Computed values

r2SCAN+U run on Ni2SiO4 (space group Pnma) finished: average QTAIM atomic volume of Ni = 9.0 Å^3, average QTAIM atomic volume of Si = 2.9 Å^3, average QTAIM atomic volume of O = 12.5 Å^3
r2SCAN run on Fe2CuGe2 (space group #51) finished: mean interband ε″ (800–2500 nm) = 30
r2SCAN run on La2YAl (space group #99) finished: worst-axis ρ_0λ = 79.9 ×10⁻¹⁶ Ω m²
r2SCAN run on BaMg2Ag4Zn (space group #166) finished: worst-axis ρ_0λ = 24.3 ×10⁻¹⁶ Ω m²
r2SCAN+rVV10 run on C12H8N4O (space group #43) finished: average QTAIM atomic volume of C = 10.4 Å^3, average QTAIM atomic volume of H = 6.4 Å^3, average QTAIM atomic volume of O = 12.5 Å^3, average QTAIM atomic volume of N = 15.8 Å^3
r2SCAN run on La4N2S (space group #12) finished: La 5d electron count per atom (filled states) = 1.8, centre of gravity of the occupied La 5d states with respect to the Fermi energy = -2.21 eV, La 4f electron count per atom (filled states) = 0.2, centre of gravity of the occupied La 4f states with respect to the Fermi energy = -2.38 eV, N 2p electron count per atom (filled states) = 3.9, centre of gravity of the occupied N 2p states with respect to the Fermi energy = -3.08 eV
r2SCAN run on Ca4PrO(BO3)3 (space group Cm) finished: effective mass of holes in the b direction = 2.0 m_0, hole eff. mass (16° from [101]) = 2.2 m_0, hole eff. mass (27° from [10−1]) = 7.7 m_0
r2SCAN+rVV10 run on Sr2GeSe4 (space group #40) finished: energy spacing of the two uppermost valence bands = 0.00 eV
r2SCAN+U run on Ce(SO4)(OH) (space group #14) finished: VB1–VB2 splitting in the spin channel of the VBM = 0.00 eV, splitting between the highest spin-up and highest spin-down valence states = 2.43 eV
r2SCAN run on ScRh4B4 (space group #137) finished: V_zz at the Sc nucleus = -3.41 ×10²¹ V/m², asymmetry parameter of the electric field gradient at Sc = 0.00, abs(C_Q) for Sc = 18.1 MHz, highest pure quadrupole resonance frequency of scandium = 3.89 MHz, V_zz at the Rh nucleus = -2.73 ×10²¹ V/m², asymmetry parameter of the electric field gradient at Rh = 0.66
r2SCAN+rVV10 run on Rb3Fe2S4 (space group #62) finished: average QTAIM atomic volume of Rb = 27.3 Å^3, average QTAIM atomic volume of Fe = 12.4 Å^3, average QTAIM atomic volume of S = 33.5 Å^3
r2SCAN+rVV10 run on BaCuBr3 (space group #14) finished: electron effective mass m_n* (density of states) = 0.41 m_0, electron effective density of states (Nc) at 300 K = 6.6e+18 per cm³, splitting between the lowest and second-lowest conduction bands = 0.63 eV, effective mass (holes) = 16 m_0, effective hole mass for density of states calculations = 10 m_0, valence-band effective DOS at 300 K = 8.2e+20 per cm³